According to RPBE, V_Si on the Si-terminated (110) surface of CrB-type ScSi (lowest-energy termination, no surface reconstruction) (remark: not checked against measurements; uses lower magnetic states in which it wasn't relaxed; this ideal face wouldn't be stable in equilibrium) has an effective formation energy E_f,eff at T = 300 °C, referenced to the stoichiometric bulk of 0.29 eV.
According to r²SCAN + T-matrix and Boltzmann transport, S on N's site in BN (F-43m) (charge +1, no free-carrier scattering, 1e20 defects/cm³) (remark: this method missed its lab check on dopants that give free carriers; the defect's scattering is probably a little low) has a phonon thermal conductivity at 300 K with mean free paths limited to 20 nm by boundary scattering of 58.3 W/m·K, a phonon thermal conductivity at 300 K with mean free paths limited to 100 nm by boundary scattering of 153 W/m·K and a phonon thermal conductivity at 300 K with mean free paths limited to 1000 nm by boundary scattering of 318 W/m·K.
At the HSE06 on r²SCAN geometries level, an O atom (bonded to 3 Ga; 3.48 Å from the defect) at interstitial H (charge -1; as H on metal; nearest metals Ga at 1.5 Å, Ga at 2.9 Å, Ga at 2.9 Å, Ga at 3.0 Å and Ga at 3.3 Å) in amorphous-phase Ga2O3 (remark: such values missed their lab check; a learned potential made the glass; usually not the lowest form at this charge) shows a NQCC C_Q for ¹⁷O of 4.38 MHz.
At the r²SCAN with HSE06 band edges level, a substitutional Al impurity at the Nb site (Al_Nb) in B-niobia (remark: a further charge may be stable) shows a highest stable charge state of 0.00 e and a minimum stable charge q_min of -2 e.
According to r2SCAN, an O atom (bonded to 2 In and 1 Ga; 2.99 Å from the defect) at interstitial H (charge +1; as a hydroxyl; nearest metals Ga at 2.4 Å, Ga at 2.5 Å, In at 2.5 Å, Ga at 2.8 Å and Ga at 2.9 Å) in a-In-Ga-O (cation ratio In:Ga = 1:5) (remark: not checked against measurements; a learned potential made the glass; without the cell's charged background, about 0.2 eV higher per unit of positive charge; with the core hole its sign may differ) has an initial-state O 1s core-level shift (CLS) from the mean O binding energy in the defect-free film of 0.06 eV and an initial-state contribution to the O 1s binding energy shift, referenced to the same atom with no defect present of 0.15 eV.
At the r2SCAN level, a substitutional Be impurity at the Si site (Be_Si) in alpha-quartz silicon(IV) oxide (P3221) (spin-polarized, total moment 0 μB at charge state 0 and 1 μB at charge state -1) (remark: the spin is unsure; a lower electronic state was found; such energies were too low in their lab check) shows a vertical luminescence energy for conduction-band electron capture, initial defect charge 0 of 1.01 eV, a vertical photoionization energy for electron emission from charge state -1 of 6.36 eV, an Eem^vert (h⁺ capture, initial q = -1) of 0.25 eV and a vertical hole photoionization energy of the defect in charge state 0 of 5.60 eV.
According to B3LYP-D4/C-PCM with no outer waters, the aqueous species MoO2F3(OH)³⁻ (distorted octahedron, spin multiplicity 2) has a harmonic wavenumber of the highest-frequency mode of 3782 cm^-1.
At the r²SCAN+rVV10 level, Se on Te's site in 2H-MoTe2 (P63/mmc) shows a Bader charge on Se for defect charge state q = 0 of -0.64 e.
At the r2SCAN level, an O atom (bonded to 3 In and 1 Ga; 3.99 Å from the defect) at interstitial H (charge -1; as a hydroxyl; nearest metals In at 2.4 Å, In at 2.5 Å, In at 2.8 Å, In at 2.9 Å and In at 2.9 Å) in amorphous In-Ga-Zn oxide (In:Ga:Zn = 4:1:1) (remark: such values missed their lab check; a learned potential made the glass; it may ionize in a larger cell; metals trap two of the electrons, and in HSE06 such forms are almost never as stable as charge +1; includes a lasting rearrangement of the glass) shows a NQCC C_Q for ¹⁷O of 2.21 MHz and an EFG asymmetry parameter η of 0.63.
According to r²SCAN on r²SCAN+rVV10 geometries, a surface Si atom (bonded to F and 2 Si, and to N of the adsorbate; 1.4 Å below the adsorbate-free surface's top heavy atom) beside reacted pyridine (inserted into a surface Si-Si bond) on Si(100)-(2×1):F with F–Si–Si–F dimers (areal coverage of 0.85 per square nanometer) (remark: other products may be lower) has an initial-state Bader charge of Si (no core hole) of 1.56 e and a final-state partial charge on Si from Bader analysis, including the charge of the core hole of 0.78 e.
At the r²SCAN with HSE06 band edges level, interstitial Ni in Pb2ZrTiO6 (R3m) (with the pure elements as reservoirs) (remark: a lower state may be missing; not checked against measurements) shows a ΔHf (EF = E_VBM + Eg/2) of 0.92 eV and a most stable charge state with the Fermi level at midgap of 2 e.
At the B2GP-PLYP-D3(BJ)//ωB97X-D3(BJ) level, the gas-phase dissociative electron attachment e⁻ + Rh(hfac) → Rh⁻ + hfac (hfac: hexafluoroacetylacetonato) (remark: not checked against measurements; a ground state's spin is unsure; an atom's spin-orbit lowering may be too small) shows a thermochemical threshold Eth(0 K) of 2.91 eV.
According to r²SCAN-D4//ωB97X-D3(BJ), Cl⁻ production by DEA to gas-phase Mg(SiH3)Cl with Mg(SiH3) as the neutral fragment (remark: not checked against measurements) has a thermochemical threshold Eth(0 K) of 1.22 eV.
At the HSE06+D3(BJ)//r²SCAN+rVV10 level, a 4-atom Ag cluster on bare Ge(100), with buckled dimers (p(2×2)) (unreacted with the surface) (remark: the same calculation in r2SCAN+rVV10 missed its lab check; may include a change of the surface itself; an atom lies within the surface) shows an energy of the heaped or upright form less the flat-lying form of 0.67 eV.
According to LDA, wurtzite-structure GaN with 8.33% of its cation sites occupied by Y ((0001) film, εxx = εyy = +1%, single SQS cell (Ga44Y4N48)) (remark: not checked against measurements) has a kt^2 of 5.0 %.
At the DLPNO-CCSD(T)/CBS//B3LYP-D4 plus ωB97M-V/SMD solvation with no outer waters and a literature proton hydration energy level, the addition of H⁺ and H2PO2⁻ to [Ti(OH)4(H2O)2](aq) with loss of H2O to produce [Ti(H2PO2)(OH)3(H2O)2](aq) (ligand, in any protonation state: hypophosphite) (remark: not checked against measurements, and ωB97M-V/SMD's mean absolute error on binding constants is 8.1 log units) shows a log K at 25 °C of 12.8.